Calculated properties

compound & symmetry & functional & mean atomic volume [A^3/atom] \\
\hline
GeSi$_{3}$ & Pmm2 & PET-MAD-S 1.6 (machine-learned potential) & 20.8 \\